Crystal  Space group  System  Functional  Result  measured
ZrSnO3  R3m  -  HSE06, on the structure from r2SCAN  ε∞ (HSE06) 5.03  -
LiZnGaGeP2S2  P-421m  -  HSE06  formation energy -0.67 eV per atom  -
GeSiBr  P63/mmc  -  HSE06  calculated Eg (direct) 1.38 eV  -
NaHg2GaPo4  I-42m  -  r2SCAN+rVV10  D_calc 7.39 g/cm³; decomposition energy (negative if stable) 59 meV/atom; cohesive energy (E_coh) 2.15 eV per atom; DOS at the Fermi level 0.01 per eV per atom  -
KBaYWO6  F-43m  temperature: 900, bands: hse06, carriers: electrons, doping: 19  r2SCAN's bands fitted to HSE06's (with spin-orbit coupling)  band gap used in the calculation (HSE06 with spin-orbit coupling) 3.93 eV  -
CdZnSbAs  P21/c  -  HSE06  calculated band gap Eg 0.59 eV  -
Ac2ThSc3Bi4Sb2  C2/m  -  r²SCAN  atomic volume 32.1 Å^3/atom  -
GaAl4Sb5  R3m  -  HSE06  calculated Eg (direct) 1.37 eV; calculated Eg (with SOC) 1.14 eV  Al0.8Ga0.2Sb (alloy, F-43m): band gap = 1.49 eV (300 K, cast ingot, p-type 8.6e17 to 2.8e18 cm-3, optical)
La2Al3Th2Si3O5  R-3m  -  r²SCAN  shear modulus G 61 GPa; Young's modulus 154 GPa  -
KTlGa2Te3  P2/m  -  r2SCAN+rVV10  shear modulus G 14 GPa; Young's modulus 35 GPa  -
AgCuB2Se4  P2221  -  phonons at Γ and the response to a field (r2SCAN)  static dielectric constant used in AMSET 10.2; effective POP energy 32 meV  -
SnMo2O8  P213  -  r²SCAN  calculated band gap Eg 4.27 eV  -